| Crystal | Symmetry | Functional | Surface energy [J/m2] |
|---|---|---|---|
| monoclinic Bi2Mg3O6(OH)4(0 0 1) surface | #8 | r2SCAN+rVV10 | 0.45 |